DFT-r2SCAN predicts that an O atom (bonded to 1 In, 1 Ga and 1 Zn; 2.85 Å from the defect) at an O vacancy holding one H (charge +1; as H on metal; the missing O was bonded to 1 In, 1 Ga and 1 Zn; nearest metals Ga at 1.6 Å, Zn at 2.1 Å, In at 2.5 Å, Zn at 3.0 Å and In at 3.6 Å) in InGaZnO4 (amorphous, low density, 5.24 g/cm³) (remark: such values missed their lab check; a learned potential made the glass) has a ¹⁷O quadrupolar coupling constant C_Q of 5.46 MHz and a quadrupole asymmetry parameter η of 0.33.